Computed values

TlSe-type TlInS2 [I4/mcm] / r2SCAN+rVV10 / incompressibility 35 GPa